Calculated properties

CuNi₅In₂ in #38 was studied in DFT (PBEsol), where its DOS within ~0.4 eV of EF equals 0.980 states/eV per atom and its alloy formation enthalpy from the P63/mmc parent compounds Cu₃In and Ni₃In equals -16.76 meV per atom.
Within hybrid DFT (HSE06), substitutional Pd on the Ru site in Mg₂RuPt₉ in #123 (site fraction 1/4) is found to have a DOS within ~0.4 eV of EF of 0.665 states/eV per atom.
Ga substituting for As in Sc2AsO in R-3m (1 in 7) was studied in DFT (PBEsol), where its DOS within ~0.4 eV of EF equals 0.470 states/eV per atom.
Within hybrid DFT (HSE06), a neutral Ta vacancy (site 2 of 2) in MgTa₃B₈ in #191 (cell size N_atoms = 48) is found to have a DOS within ~0.4 eV of EF of 0.208 states/eV per atom.